Formula	Space group	Case	Method	Volume [Å³ per atom]
Mn2N	P63/mmc	at 2 GPa	GGA-PBEsol	8
ZnHfSb	P4/nmm	-	vdW-DF3-opt2	21